First-principles data

Compound  Space group  System  Method  E_f [eV]
KVS2O8  C2/m  Cu_{i}× defect, 36-atom cell, from the pure elements  DFT (PBEsol)  2.27